DFT results

BLYP+D3(BJ) gives Sr2Ca2SiGeO8 in C2 a mixing enthalpy with respect to F222 Sr₄SiGeO₈ and F222 Ca₄SiGeO₈ of -3.188 meV atom⁻¹.